Simulation summary

Compound, Symmetry, Case, Method, Remark, Result
amorphous ternary oxide containing indium and gallium in a mole ratio of 3 to 1, -, "O atom (bonded to 3 In and 1 Ga; 3.28 Å from the defect) at an O vacancy (charge +2; the missing O was bonded to 3 In and 1 Ga; nearest metals In at 2.1 Å, In at 2.2 Å, In at 2.6 Å, Ga at 2.6 Å and In at 3.6 Å)", r2SCAN, "not checked against measurements; a learned potential made the glass; without the cell's charged background, about 0.2 eV higher per unit of positive charge; with the core hole its sign may differ", initial-state O 1s binding-energy shift (relative to its element's mean in the defect-free film) 0.35 eV; initial-state O 1s binding-energy shift (relative to the same atom without the defect) -0.04 eV
zinc-blende GaAs, F-43m, "Se on As's site next to a vacancy of Ga, charge -1, spin 1/2, about Cs symmetry, nucleus: As with 4 Ga at 2.45 to 2.49 Å, 4.17 Å from the atom with the most spin, mean of 2 alike", DD-PBE0 on HSE06 geometries, probably depends on the cell's size, quadrupole coupling eQVzz/h of ⁷⁵As 14.3 MHz; net spin on the atom (in its Voronoi cell) 0.040 electrons
"hydrogen interstitial defect in a-In-Ga-O, In/Ga = 2/1", -, mean over sites, HISS + transition-state theory with r²SCAN prefactors, "a learned potential made the glass; not checked against measurements; in r2SCAN it would probably ionise first at some sites; leaves out hops that are too fast for the theory, which lowers the mean", "log10 of the lowest-barrier hop's rate per second (charge -1, H moves among the metals, at 400 °C) 6.9"
monoclinic HfO2, -, "Cu_i center, charge +1", PBEsol, -, distance from Cu to O (the nearest O) 1.89 Å; stretching force constant between Cu and O (the nearest O) 10.5 eV/Å²; distance from Cu to O (the 2nd nearest O) 1.95 Å; stretching force constant between Cu and O (the 2nd nearest O) 6.7 eV/Å²; distance from Cu to O (the 3rd nearest O) 1.97 Å; stretching force constant between Cu and O (the 3rd nearest O) 6.9 eV/Å²
a-Na2Si2O5, -, "one H2 molecule, at one cell's bottleneck, in a ring of 3 Na, 3 Si and 6 O atoms, centred 0.63 Å from the nearest atom of the undisturbed glass, closest contact H to O 1.94 Å", PBE0-D3(BJ) on r²SCAN+rVV10 geometries, "not checked against measurements; a learned potential made the glass; bonds of the glass change; the top is approximate, as no saddle converged", "barrier to permeation (highest point of the easiest path through the glass, relative to the free gas) 0.77 eV; barrier to diffusion (highest point of the easiest path through the glass, relative to the lowest site) 0.96 eV"
interstitial H in amorphous In-Sc oxide (In:Sc = 5:1), -, mean over sites, HISS, "a learned potential made the glass; not checked against measurements; leaves out levels buried in the valence band, so may be too shallow; some of its traps are shallow in r2SCAN, and may ionise in a larger cell", "filled Kohn-Sham defect level relative to the conduction band minimum (charge -1, as a hydroxyl beside two trapped electrons) -1.31 eV"
otherwise H-covered Si(001)-2×1, -, "reaction GeH3CH3(g) → GeH2CH3* + H* (dissociative adsorption) at neighbouring atoms of two dimers in one row (bare Si and bare Si), 2.36 nm² cell", HSE06-D3(BJ)//r²SCAN+rVV10, not checked against measurements, adsorption energy before reaction (negative if bound) -0.48 eV; reaction energy (from the separated reactants to the product) -2.77 eV
"(Na, Nb) co-substituted perovskite SrTiO3 (4 Na on Sr sites and 4 Nb on Ti sites per 8 formula units)", -, "one quasi-random cell, stress-free, space group P1, pseudocubic axes a ≤ b ≤ c", PBEsol, not checked against measurements, lattice constant a 3.870 Å; lattice constant b 3.913 Å; lattice constant c 3.942 Å; volume per formula unit 59.69 Å³